At the HSE06 + spin-orbit coupling level, the In₀.₉₃₇₅Al₀.₀₆₂₅As₀.₈₇₅Sb₀.₁₂₅/In₀.₆₈₇₅Al₀.₁₂₅Ga₀.₁₈₇₅As₀.₆₈₇₅Sb₀.₃₁₂₅ heterojunction, pseudomorphic on GaSb(001) shows a CBO (second layer relative to the first layer) of 0.224 eV, a VBO (first layer relative to the second layer) of -0.118 eV, a computed bandgap of the first layer of 0.250 eV and a computed bandgap of the second layer of 0.356 eV.
According to HSE06 + spin-orbit coupling, the Ge/Si₁₋ₓGeₓ (x = 0.96875) heterojunction, pseudomorphic on Si₀.₇₅Ge₀.₂₅(110) has a CBO (second layer relative to the first layer) of -0.00290 eV, a VBO (first layer relative to the second layer) of 0.0413 eV, a computed bandgap of the first layer of 0.432 eV and a computed bandgap of the second layer of 0.471 eV.